Relaxed structures from a DFT study of Cl on O's site in a stack of amorphous HfO2 between TiN(001) electrodes

They can include metastable forms and reference structures, such as a clean host or a free molecule. Learned potentials proposed many of the starting structures, and made any amorphous part.

A periodic cell (ClHf53N65O105Ti65), relaxed in r2SCAN:
289
Lattice="10.79 0 0 0 10.79 0 -0.3902 -0.1193 27.2244" pbc="T T T"
N 4.483 1.15 0.048
Ti 5.702 5.713 0.03
N 1.151 6.931 0.03
N 9.427 8.636 0.002
N 0.324 0.304 0.062
Ti 2.405 0.707 0.054
Ti 6.538 1.664 0.071
N 8.629 1.98 0.069
Ti 10.69 2.3 0.092
Ti 8.165 4.057 0.067
Ti 1.622 4.922 0.056
N 7.778 6.139 0.051
Ti 9.854 6.546 0.086
Ti 3.243 7.33 0.057
Ti 7.325 8.13 0.069
Ti 0.747 9.028 0.106
Ti 4.879 9.873 0.08
Ti 9.076 10.762 0.115
N 2.401 0.731 2.135
Ti 4.477 1.145 2.126
N 6.545 1.571 2.139
N 10.702 2.387 2.131
Ti 2 2.795 2.092
N 4.058 3.225 2.092
Ti 6.124 3.631 2.088
N 8.201 4.055 2.132
Ti 10.291 4.471 2.09
N 1.574 4.872 2.109
Ti 3.628 5.3 2.083
N 5.711 5.712 2.093
Ti 7.783 6.136 2.142
N 9.864 6.541 2.144
Ti 1.153 6.94 2.144
N 3.23 7.366 2.115
Ti 5.314 7.789 2.127
N 7.372 8.207 2.125
Ti 9.444 8.608 2.081
Ti 2.819 9.446 2.056
N 4.883 9.864 2.143
Ti 6.944 10.297 2.07
Ti 0.325 0.324 2.164
Ti 8.623 1.979 2.153
N 0.74 9.029 2.159
N 9.038 10.7 2.155
N 4.467 1.152 4.249
Ti 10.695 2.392 4.226
N 1.979 2.809 4.22
Ti 4.052 3.231 4.219
N 6.128 3.639 4.212
Ti 8.201 4.051 4.232
N 10.283 4.469 4.224
Ti 1.579 4.881 4.205
N 3.638 5.298 4.218
Ti 5.702 5.713 4.216
N 7.793 6.13 4.236
N 1.152 6.959 4.229
Ti 3.224 7.384 4.225
N 5.305 7.792 4.217
Ti 7.385 8.221 4.244
N 9.453 8.621 4.248
Ti 0.736 9.046 4.246
N 2.814 9.453 4.241
Ti 4.885 9.864 4.246
N 6.959 10.281 4.242
N 0.321 0.321 4.27
Ti 2.398 0.725 4.256
Ti 6.547 1.552 4.254
N 8.621 1.977 4.254
Ti 9.87 6.551 4.258
Ti 9.033 10.688 4.28
Ti 1.952 2.809 6.343
N 4.046 3.227 6.316
Ti 6.134 3.626 6.322
N 8.207 4.047 6.331
Ti 10.292 4.473 6.335
N 5.716 5.716 6.299
Ti 7.795 6.121 6.345
Ti 1.133 6.966 6.309
N 3.228 7.384 6.314
Ti 5.323 7.805 6.308
N 7.391 8.208 6.343
N 4.888 9.869 6.35
Ti 0.316 0.337 6.376
N 2.383 0.753 6.362
Ti 4.459 1.16 6.389
N 6.546 1.559 6.351
Ti 8.615 1.984 6.361
N 10.684 2.398 6.38
N 1.563 4.89 6.359
Ti 3.644 5.299 6.367
N 9.871 6.542 6.352
Ti 9.471 8.616 6.398
N 0.733 9.046 6.353
Ti 2.802 9.469 6.421
Ti 6.963 10.275 6.399
N 9.034 10.695 6.394
Ti 4.039 3.286 8.308
Ti 3.237 7.358 8.299
Ti 2.326 0.804 8.425
Ti 6.55 1.552 8.408
N 6.112 3.631 8.393
Ti 8.195 3.985 8.386
N 10.286 4.472 8.431
Ti 5.707 5.732 8.351
Ti 9.957 6.512 8.414
N 1.165 6.984 8.412
N 5.308 7.798 8.407
Ti 7.374 8.228 8.393
Ti 0.726 9.013 8.401
Ti 4.931 9.822 8.4
N 8.581 1.967 8.545
Ti -0.108 2.461 8.517
N 1.963 2.84 8.467
Ti 1.524 4.892 8.491
N 3.639 5.318 8.53
N 7.802 6.11 8.474
N 2.829 9.438 8.544
Ti 9.026 10.712 8.466
N 0.316 0.345 8.56
N 4.439 1.205 8.564
N 9.493 8.614 8.583
N 6.956 10.247 8.597
O 8.204 4.052 10.445
O 5.725 5.735 10.41
O 10.418 2.304 10.522
O 1.66 5.228 10.547
O 7.62 8.138 10.474
O 0.751 9.243 10.532
O 2.426 0.619 10.603
O 6.525 1.316 10.58
Hf 7.676 5.974 10.606
O 9.825 6.482 10.573
O 4.789 10.083 10.647
Hf 4.441 1.432 10.719
Hf 3.751 5.394 10.713
Hf 2.832 9.3 10.665
O 8.997 10.668 10.702
O 3.998 3.38 11.126
O 3.425 7.418 11.076
Hf 9.695 8.51 11.115
Hf 0.326 0.593 11.222
Hf 8.345 2.213 11.199
Hf 6.779 9.898 11.226
Hf 0.468 5.598 12.109
O 5.712 8.461 12.518
O 8.319 9.017 12.616
O 7.244 3.019 12.707
O 7.617 6.107 12.678
O 10.406 7.406 12.747
O 1.327 1.327 12.84
O 4.223 1.407 12.8
O 9.621 1.57 12.808
O 4.2 5.502 12.771
O 2.635 9.288 12.833
O -0.127 9.915 12.79
O 6.984 0.262 12.933
O 1.788 4.026 12.925
O 9.957 4.335 12.983
Hf 3.994 7.503 13.237
Hf 3.692 3.536 13.347
O 1.805 6.624 13.465
Hf 7.806 4.446 13.825
Hf 7.199 7.778 13.79
Hf 8.95 10.665 13.781
Hf 2.801 0.437 13.868
Hf 0.402 2.866 13.956
Hf 0.784 8.451 14.054
O 2.538 2.387 14.734
O 5.489 7.211 14.708
Hf 6.104 0.661 14.753
O 4.445 10.17 14.801
O 5.091 2.344 15.047
O 7.346 9.417 14.997
O 8.047 1.199 15.141
O 6.305 4.673 15.114
O 3.531 4.726 15.194
O 2.953 7.815 15.151
O 1.681 10.047 15.152
O 9.871 9.585 15.323
O 8.949 3.87 15.386
O 0.578 4.591 15.401
O 8.173 6.562 15.378
O -0.023 1.542 15.514
Hf 2.004 5.969 15.533
O 0.254 7.146 15.739
Hf 9.75 5.513 16.375
Hf 6.236 6.172 16.362
Hf 3.771 9.153 16.435
Hf 3.94 3.198 16.474
Hf 9.045 2.28 16.635
Hf 0.393 10.599 16.64
O 6.282 -0.002 16.772
Cl 3.155 0.871 16.854
Hf 8.026 9.624 16.918
O 4.77 7.589 17.198
O 9.331 0.407 17.39
O 4.892 4.93 17.599
O 2.092 6.35 17.63
O 10.241 3.61 17.686
O 7.63 5.274 17.73
O 2.018 9.248 17.709
O 7.456 2.44 17.761
O 7.247 7.903 17.846
O 2.427 3.6 17.912
O 5.032 2.445 18.013
O 10.18 9.097 17.991
O 10.041 6.397 18.248
O 0.936 0.95 18.258
O 4.469 9.865 18.432
Hf 0.808 7.698 18.521
Hf 6.002 0.794 18.727
Hf 6.41 3.832 18.729
O 7.627 10.401 18.892
Hf 3.256 5.225 18.965
Hf 0.713 2.841 19.085
Hf 5.429 8.113 19.088
Hf 2.642 -0.007 19.197
Hf 8.332 6.511 19.422
Hf 9.582 10.394 19.579
O 9.741 1.593 19.8
O 3.818 7.046 19.926
O 6.357 6.564 20.015
O 6.822 2.118 20.129
O 4.434 0.954 20.201
O 4.708 4.227 20.193
O 8.67 8.452 20.188
O 0.755 9.967 20.188
O 7.649 4.538 20.269
O 2.086 4.312 20.375
O 1.197 7.011 20.363
O 1.969 1.594 20.457
O 10.38 3.794 20.522
O 5.981 9.364 20.608
O 3.088 9.601 20.808
Hf 8.558 2.798 20.885
O 9.409 6.234 21.19
Hf 3.441 2.829 21.503
Hf 0.46 5.31 21.52
Hf 5.765 5.354 21.69
Hf 2.81 7.61 21.788
Hf 7.709 9.079 21.845
O 9.116 10.613 21.795
Hf 1.513 -0.033 21.927
Hf 4.75 10.43 21.857
O 3.313 0.94 22.579
O 6.69 7.217 22.581
O 4.992 3.494 22.676
O 4.177 6.149 22.662
O 8.412 2.355 22.786
O 1.724 6.218 22.831
O 4.325 8.635 22.764
O 2.219 3.538 22.94
O 7.098 4.774 23.032
O 1.751 9.083 22.952
O 6.477 10.379 22.959
O 0.537 1.223 23.071
O 10.072 4.767 23.106
Hf 8.561 6.191 23.06
O 9.015 8.198 23.103
Hf 9.435 0.997 23.626
Hf 2.961 5.23 24.327
Hf 5.178 7.546 24.319
Hf 5.947 3.586 24.618
Hf 1.728 2.388 24.706
O 5.132 5.549 24.985
O 9.258 6.379 25.045
O 3.098 7.252 24.982
Hf 2.33 9.268 25.017
O 8.569 10.509 24.966
O 6.118 1.606 25.062
O 10.344 2.299 25.072
O 3.617 3.304 25.087
Hf 9.843 4.317 25.119
O 1.193 4.564 25.148
O 6.947 8.269 25.102
Hf 9.213 8.464 25.13
O 4.547 9.538 25.114
Hf 6.403 10.439 25.084
O 2.126 0.498 25.16
O 7.865 3.878 25.247
O 0.339 8.933 25.217
N 1.609 2.636 27.056
N 5.732 3.556 27.055
Ti 3.684 3.09 27.213
N 9.904 4.332 27.215
N 3.244 5.18 27.161
N 4.922 7.654 27.188
N 2.434 9.294 27.154
N 6.57 10.204 27.185

A periodic cell (ClHf53N65O105Ti65), relaxed in r2SCAN:
289
Lattice="10.79 0 0 0 10.79 0 -0.3902 -0.1193 27.2244" pbc="T T T"
N 4.476 1.151 0.044
Ti 1.617 4.906 0.046
Ti 5.701 5.711 0.019
N 7.775 6.137 0.045
N 1.145 6.929 0.019
N 9.424 8.634 0.008
N 0.32 0.303 0.06
Ti 2.395 0.724 0.05
Ti 6.529 1.669 0.069
N 8.624 1.978 0.063
Ti 10.691 2.298 0.09
Ti 8.157 4.055 0.064
Ti 9.853 6.543 0.083
Ti 3.235 7.33 0.05
Ti 7.324 8.128 0.069
Ti 0.741 9.03 0.104
Ti 4.876 9.877 0.08
Ti 9.071 10.761 0.115
N 2.394 0.724 2.13
Ti 4.469 1.139 2.122
N 6.537 1.564 2.136
Ti 8.616 1.973 2.149
N 10.695 2.379 2.127
Ti 1.992 2.788 2.091
N 4.05 3.219 2.079
Ti 6.118 3.623 2.078
N 8.194 4.049 2.127
Ti 10.284 4.463 2.083
N 1.567 4.865 2.1
Ti 3.62 5.295 2.064
N 5.704 5.705 2.081
Ti 7.776 6.127 2.136
N 9.857 6.533 2.139
Ti 1.148 6.933 2.135
N 3.224 7.359 2.107
Ti 5.307 7.783 2.119
N 7.366 8.199 2.122
Ti 9.439 8.6 2.08
Ti 2.812 9.437 2.053
N 4.876 9.858 2.141
Ti 6.938 10.292 2.067
Ti 0.318 0.317 2.16
N 0.734 9.022 2.157
N 9.032 10.692 2.155
N 4.458 1.138 4.241
Ti 6.538 1.539 4.249
N 8.611 1.963 4.247
Ti 10.686 2.378 4.221
N 1.97 2.795 4.214
Ti 4.043 3.217 4.206
N 6.119 3.626 4.202
Ti 8.192 4.038 4.224
N 10.274 4.455 4.216
Ti 1.571 4.866 4.197
N 3.629 5.285 4.203
Ti 5.694 5.699 4.205
N 7.784 6.116 4.229
N 1.143 6.945 4.22
Ti 3.216 7.37 4.214
N 5.296 7.778 4.208
Ti 7.376 8.207 4.238
N 9.444 8.608 4.243
Ti 0.728 9.032 4.243
N 2.805 9.439 4.236
Ti 4.877 9.85 4.241
N 6.951 10.268 4.239
N 0.312 0.307 4.267
Ti 2.39 0.712 4.253
Ti 9.86 6.536 4.251
Ti 9.024 10.674 4.276
N 6.535 1.538 6.343
Ti 8.604 1.964 6.349
Ti 1.942 2.788 6.333
N 4.035 3.207 6.304
Ti 6.121 3.605 6.313
N 8.196 4.028 6.324
Ti 10.28 4.452 6.327
N 1.551 4.869 6.347
N 5.705 5.695 6.285
Ti 7.785 6.102 6.336
N 9.86 6.523 6.346
Ti 1.125 6.946 6.3
N 3.218 7.363 6.303
Ti 5.312 7.784 6.296
N 7.381 8.188 6.337
N 4.878 9.848 6.343
Ti 0.305 0.316 6.375
N 2.372 0.73 6.355
Ti 4.447 1.14 6.38
N 10.673 2.378 6.375
Ti 3.632 5.278 6.353
Ti 9.461 8.596 6.389
N 0.724 9.025 6.35
Ti 2.792 9.445 6.414
Ti 6.953 10.254 6.397
N 9.024 10.674 6.389
Ti 4.024 3.255 8.306
Ti 5.706 5.709 8.334
Ti 3.228 7.335 8.296
Ti 2.31 0.774 8.417
Ti 6.546 1.535 8.397
N 6.101 3.603 8.38
Ti 8.185 3.961 8.378
N 10.269 4.447 8.426
Ti 9.937 6.49 8.407
N 1.15 6.96 8.397
N 5.3 7.771 8.392
Ti 7.371 8.198 8.389
Ti 0.712 8.979 8.398
Ti 4.922 9.788 8.39
N 4.43 1.169 8.536
N 8.57 1.942 8.517
Ti 10.661 2.438 8.513
N 1.947 2.812 8.455
Ti 1.501 4.866 8.477
N 3.627 5.291 8.484
N 7.793 6.085 8.474
N 2.817 9.406 8.544
Ti 9.013 10.684 8.458
N 0.3 0.318 8.572
N 9.478 8.587 8.569
N 6.947 10.22 8.607
O 8.173 4.019 10.447
O 5.715 5.701 10.371
O 10.368 2.27 10.52
O 1.632 5.208 10.502
O 7.61 8.107 10.484
O 0.742 9.185 10.535
O 2.412 0.569 10.568
O 6.521 1.308 10.581
Hf 3.723 5.355 10.649
Hf 7.652 5.942 10.612
O 9.806 6.454 10.58
O 4.795 10.035 10.618
Hf 4.42 1.372 10.676
Hf 2.835 9.25 10.679
O 8.982 10.621 10.704
O 3.945 3.312 11.018
O 3.423 7.369 10.995
Hf 0.286 0.533 11.162
Hf 9.695 8.464 11.157
Hf 6.786 9.885 11.192
Hf 8.313 2.213 11.255
Hf 0.449 5.558 12.094
O 5.66 8.428 12.536
O 4.254 5.407 12.645
O 8.3 9.007 12.621
O 4.181 1.306 12.736
O 7.562 6.075 12.695
O 1.26 1.251 12.761
O 9.594 1.552 12.828
O 7.251 3.061 12.785
O 1.704 3.984 12.81
O 10.388 7.347 12.785
O 2.645 9.218 12.838
O -0.135 9.848 12.822
O 6.999 0.268 12.911
O 9.889 4.335 13.021
Hf 3.603 3.445 13.233
O 1.876 6.596 13.321
Hf 3.968 7.328 13.255
Hf 2.738 0.411 13.837
Hf 7.145 7.788 13.753
Hf 8.956 10.644 13.784
Hf 0.4 2.822 13.905
Hf 7.78 4.484 13.917
Hf 0.908 8.3 14.024
O 2.441 2.321 14.54
Hf 6.08 0.672 14.699
O 5.509 7.056 14.702
O 5.095 2.403 14.825
O 3.551 4.753 14.901
O 4.386 10.262 14.89
O 7.234 9.412 15.004
O 8.043 1.199 15.159
O 2.96 7.713 15.17
O 1.694 9.981 15.207
O 8.191 6.569 15.338
O 8.953 3.958 15.449
O 0.586 4.595 15.432
O -0.032 1.554 15.518
O 6.296 4.607 15.493
O 9.735 9.694 15.451
O 0.324 7.104 15.677
Hf 2.099 5.797 15.823
Hf 4.587 3.663 16.282
Hf 9.788 5.615 16.398
Hf 3.623 9.209 16.424
Hf 6.378 6.445 16.492
Hf 9.063 2.337 16.62
Hf 0.375 10.639 16.658
O 6.299 0.202 16.755
Cl 3.079 1.228 16.921
Hf 8.004 9.788 16.873
O 4.827 7.781 17.159
O 2.816 4.345 17.282
O 9.321 0.517 17.478
O 5.162 5.269 17.748
O 7.508 2.564 17.795
O 10.315 3.582 17.753
O 7.837 5.391 17.787
O 2.117 6.686 17.776
O 7.289 8.001 17.782
O 1.991 9.389 17.765
O 5.094 2.704 18.02
O 10.157 9.171 17.995
O 10.151 6.513 18.292
O 0.825 0.905 18.377
O 4.477 10.01 18.393
Hf 5.997 0.967 18.681
Hf 0.815 7.898 18.74
Hf 6.539 4 18.787
Hf 3.3 5.387 18.925
O 7.568 10.486 18.909
Hf 5.478 8.247 19.09
Hf 2.68 0.09 19.163
Hf 0.51 2.759 19.271
Hf 8.451 6.586 19.484
Hf 9.55 10.445 19.552
O 3.915 7.188 19.944
O 9.666 1.637 19.955
O 6.445 6.676 19.989
O 2.043 4.215 20.093
O 4.447 1.092 20.207
O 6.826 2.249 20.159
O 4.705 4.361 20.217
O 8.688 8.534 20.196
O 0.703 9.818 20.211
O 7.702 4.655 20.374
O 1.939 1.579 20.484
O 1.334 6.947 20.461
O 5.984 9.44 20.642
O 10.324 3.791 20.686
O 3.099 9.695 20.805
Hf 8.485 2.877 21.062
O 9.564 6.3 21.211
Hf 3.497 2.859 21.446
Hf 0.585 5.268 21.586
Hf 5.795 5.457 21.685
Hf 2.851 7.657 21.826
Hf 1.491 -0.042 21.897
Hf 7.71 9.128 21.879
Hf 4.754 10.503 21.882
O 9.14 10.632 21.853
O 3.31 1.01 22.592
O 6.723 7.249 22.576
O 5 3.523 22.656
O 4.199 6.207 22.687
O 2.177 3.641 22.802
O 4.367 8.701 22.778
O 8.335 2.314 22.924
O 1.751 6.272 22.905
O 7.134 4.791 22.997
Hf 8.614 6.214 23.042
O 1.784 9.112 22.961
O 6.49 10.432 22.974
O 0.555 1.249 23.054
O 10.083 4.763 23.117
O 9.028 8.224 23.108
Hf 9.455 0.971 23.664
Hf 5.176 7.575 24.348
Hf 2.966 5.263 24.364
Hf 1.734 2.399 24.625
Hf 5.951 3.593 24.599
O 3.599 3.306 25.028
O 5.145 5.558 24.981
O 9.261 6.38 25.033
O 3.112 7.281 25.002
Hf 2.328 9.296 25.036
O 8.573 10.51 24.998
O 6.096 1.619 25.067
O 10.364 2.296 25.073
Hf 9.833 4.308 25.123
O 1.194 4.537 25.127
O 6.951 8.286 25.102
Hf 9.213 8.462 25.141
O 4.547 9.561 25.129
Hf 6.404 10.459 25.101
O 2.115 0.524 25.161
O 7.856 3.89 25.244
O 0.337 8.949 25.209
N 5.722 3.557 27.045
N 1.605 2.641 27.06
N 3.238 5.18 27.124
Ti 3.672 3.088 27.206
N 9.898 4.327 27.213
N 4.921 7.656 27.175
N 2.429 9.301 27.16
N 6.566 10.204 27.194

A periodic cell (Hf53N65O106Ti65), relaxed in r2SCAN:
289
Lattice="10.79 0 0 0 10.79 0 -0.3902 -0.1193 27.2244" pbc="T T T"
N 0.32 0.323 0.05
Ti 2.399 0.745 0.038
N 4.476 1.172 0.041
Ti 1.619 4.921 0.04
Ti 5.699 5.733 0.012
N 7.772 6.157 0.041
N 1.146 6.948 0.011
Ti 3.235 7.355 0.037
Ti 6.53 1.687 0.061
N 8.626 1.997 0.059
Ti 10.699 2.316 0.09
Ti 8.156 4.075 0.058
Ti 9.852 6.56 0.075
Ti 7.319 8.151 0.059
Ti 0.745 9.052 0.089
Ti 4.869 9.893 0.066
Ti 9.07 10.782 0.106
Ti 2.816 9.458 2.044
N 2.397 0.746 2.123
Ti 4.473 1.161 2.119
N 6.538 1.586 2.133
Ti 8.615 1.994 2.145
N 10.698 2.401 2.122
Ti 1.998 2.811 2.094
N 4.053 3.24 2.076
Ti 6.119 3.645 2.077
N 8.196 4.071 2.124
Ti 10.286 4.487 2.08
N 1.568 4.887 2.096
Ti 3.621 5.317 2.064
N 5.706 5.728 2.077
Ti 7.778 6.15 2.132
N 9.859 6.555 2.134
Ti 1.149 6.957 2.13
N 3.225 7.382 2.094
Ti 5.307 7.806 2.117
N 7.366 8.222 2.115
Ti 9.44 8.62 2.07
N 0.736 9.043 2.145
N 4.878 9.88 2.133
Ti 6.939 10.314 2.062
N 9.033 10.713 2.146
Ti 0.321 0.336 2.155
N 4.464 1.162 4.244
N 8.616 1.986 4.248
Ti 10.69 2.402 4.211
N 1.974 2.821 4.215
Ti 4.048 3.238 4.209
N 6.123 3.649 4.203
Ti 8.199 4.063 4.225
N 10.278 4.478 4.218
Ti 1.57 4.889 4.196
N 3.632 5.31 4.197
Ti 5.702 5.723 4.204
N 7.789 6.141 4.227
Ti 9.861 6.563 4.249
N 1.148 6.97 4.219
Ti 3.22 7.398 4.208
N 5.299 7.804 4.205
Ti 7.381 8.231 4.234
N 9.449 8.633 4.241
Ti 0.733 9.056 4.235
N 2.809 9.465 4.228
Ti 4.878 9.878 4.244
N 6.956 10.293 4.239
N 0.316 0.332 4.255
Ti 2.395 0.738 4.252
Ti 6.542 1.565 4.251
Ti 9.028 10.697 4.27
Ti 1.948 2.818 6.333
N 4.04 3.236 6.313
Ti 6.127 3.625 6.317
N 8.204 4.052 6.329
Ti 10.289 4.476 6.332
N 1.554 4.896 6.347
Ti 3.633 5.315 6.345
N 5.713 5.722 6.279
Ti 7.793 6.128 6.335
N 9.869 6.55 6.349
Ti 1.138 6.975 6.303
N 3.224 7.394 6.299
Ti 5.309 7.815 6.295
N 7.386 8.215 6.341
N 0.732 9.054 6.35
Ti 0.308 0.345 6.356
N 2.382 0.754 6.364
Ti 4.46 1.169 6.385
N 6.541 1.564 6.357
Ti 8.611 1.984 6.357
N 10.68 2.404 6.379
Ti 9.471 8.627 6.395
Ti 2.8 9.464 6.41
N 4.883 9.879 6.351
Ti 6.96 10.284 6.398
N 9.03 10.7 6.393
Ti 4.03 3.26 8.323
Ti 5.735 5.734 8.323
Ti 2.323 0.799 8.42
Ti 6.538 1.561 8.423
N 6.11 3.63 8.378
Ti 8.211 3.978 8.388
N 10.278 4.462 8.43
N 3.634 5.314 8.424
Ti 9.939 6.529 8.413
N 1.149 6.992 8.392
Ti 3.227 7.394 8.351
N 5.318 7.808 8.373
Ti 7.366 8.225 8.396
Ti 0.736 9.048 8.404
Ti 4.915 9.837 8.396
N 0.312 0.346 8.473
N 8.584 1.96 8.547
Ti -0.104 2.427 8.55
N 1.952 2.837 8.458
Ti 1.489 4.886 8.479
N 7.807 6.106 8.472
Ti 9.033 10.716 8.476
N 4.434 1.207 8.597
N 9.496 8.625 8.592
N 2.821 9.471 8.556
N 6.95 10.246 8.605
O 5.735 5.728 10.35
O 8.197 4.013 10.453
O 1.625 5.202 10.516
Hf 3.729 5.418 10.535
O 3.333 7.394 10.503
O 7.602 8.116 10.475
O 6.525 1.329 10.61
O 10.451 2.216 10.573
Hf 7.674 5.943 10.624
O 9.797 6.488 10.568
O 0.763 9.332 10.551
O 2.426 0.638 10.674
O 4.797 10.076 10.688
O 8.928 10.649 10.739
Hf 4.422 1.42 10.812
Hf 2.85 9.273 10.756
O 3.934 3.372 10.948
Hf 9.725 8.538 11.101
Hf 8.37 2.183 11.246
Hf 6.813 9.896 11.2
Hf 0.479 0.644 11.51
Hf 0.424 5.586 12.093
O 4.165 5.5 12.549
O 5.638 8.325 12.562
O 8.345 8.95 12.62
O 7.532 6 12.697
O 10.497 7.425 12.698
O 4.043 1.565 12.834
O 7.288 2.987 12.785
O 1.604 3.928 12.803
O 2.654 8.84 12.78
O 7.021 0.201 12.934
O 9.67 1.556 12.882
O -0.082 9.891 12.851
O 9.864 4.381 13.012
O 1.417 1.315 13.185
Hf 3.48 3.639 13.155
O 1.818 6.451 13.512
Hf 3.948 7.296 13.467
Hf 7.15 7.72 13.72
Hf 9.006 10.585 13.799
Hf 7.715 4.413 13.959
Hf 0.279 2.94 14.056
Hf 0.952 8.313 14.059
Hf 2.973 0.823 14.509
Hf 6.182 0.437 14.793
O 5.54 7.061 14.775
O 4.456 10.069 14.787
O 2.65 2.752 14.925
O 3.666 4.993 14.901
O 7.379 9.304 15.007
O 4.992 1.958 15.131
O 1.723 9.997 15.126
O 8.12 1.109 15.18
O 8.145 6.407 15.335
O 2.892 7.726 15.267
O 9.007 3.804 15.37
O 6.209 4.437 15.436
O 0.552 4.561 15.444
O 9.853 9.662 15.443
O 0.035 1.575 15.597
O 0.258 7.056 15.715
Hf 2.053 5.817 15.816
Hf 4.358 3.505 16.227
Hf 9.756 5.534 16.416
Hf 6.317 6.307 16.501
Hf 3.637 9.261 16.462
O 3.073 0.535 16.742
Hf 9.046 2.25 16.66
Hf 0.497 10.644 16.667
O 6.4 -0.022 16.768
Hf 8.151 9.62 16.902
O 4.803 7.699 17.212
O 2.69 4.265 17.283
O 9.416 0.464 17.522
O 7.397 2.436 17.729
O 10.219 3.61 17.75
O 5.076 5.127 17.712
O 7.752 5.253 17.779
O 2.068 6.635 17.797
O 7.31 7.862 17.779
O 1.958 9.345 17.834
O 4.936 2.54 17.968
O 10.085 9.098 18.003
O 1.066 1.131 18.185
O 10.092 6.447 18.297
O 4.558 9.988 18.36
Hf 6.043 0.875 18.622
Hf 0.767 7.885 18.744
Hf 6.438 3.88 18.761
Hf 2.842 0.281 18.892
Hf 3.28 5.359 18.881
O 7.581 10.37 18.883
Hf 5.467 8.183 19.083
Hf 0.551 2.823 19.215
Hf 8.393 6.502 19.463
Hf 9.477 10.378 19.612
O 9.772 1.586 19.908
O 3.874 7.147 19.946
O 6.39 6.602 19.991
O 4.481 1.083 20.15
O 6.851 2.141 20.107
O 2.016 4.253 20.091
O 4.686 4.291 20.194
O 8.604 8.45 20.225
O 0.555 9.756 20.205
O 7.642 4.553 20.332
O 1.972 1.604 20.402
O 1.252 6.975 20.486
O 5.962 9.412 20.621
O 10.316 3.782 20.673
O 3.056 9.75 20.676
Hf 8.516 2.801 20.987
O 9.485 6.244 21.21
Hf 3.479 2.847 21.434
Hf 0.542 5.283 21.574
Hf 1.486 -0.051 21.721
Hf 5.76 5.408 21.677
Hf 2.816 7.657 21.789
Hf 4.706 10.501 21.807
O 9.029 10.644 21.807
Hf 7.64 9.094 21.884
O 3.325 1.041 22.547
O 4.993 3.529 22.647
O 6.677 7.243 22.587
O 4.177 6.2 22.671
O 4.319 8.706 22.737
O 2.162 3.634 22.789
O 8.395 2.348 22.878
O 1.738 6.272 22.891
O 1.777 9.156 22.901
O 0.57 1.193 22.998
O 7.104 4.801 23.014
O 6.422 10.421 22.96
O 10.087 4.791 23.134
Hf 8.585 6.208 23.052
O 9.004 8.217 23.101
Hf 9.476 0.971 23.623
Hf 5.167 7.59 24.3
Hf 2.957 5.283 24.35
Hf 1.735 2.4 24.558
Hf 5.943 3.615 24.593
O 10.384 2.299 25.035
O 3.593 3.32 25.018
O 5.133 5.581 24.976
O 9.258 6.391 25.043
O 3.101 7.301 24.984
Hf 2.318 9.323 24.976
O 8.565 10.524 24.962
O 6.101 1.64 25.062
Hf 9.836 4.309 25.116
O 1.197 4.534 25.122
O 6.939 8.299 25.09
Hf 9.206 8.475 25.124
O 4.54 9.569 25.11
Hf 6.392 10.477 25.07
O 2.126 0.548 25.155
O 7.857 3.899 25.241
O 0.333 8.967 25.188
N 5.721 3.577 27.041
N 1.604 2.662 27.08
N 3.236 5.201 27.125
N 2.427 9.322 27.128
Ti 3.667 3.108 27.196
N 9.899 4.344 27.209
N 4.917 7.677 27.181
N 9.034 8.534 27.219
N 6.564 10.225 27.177
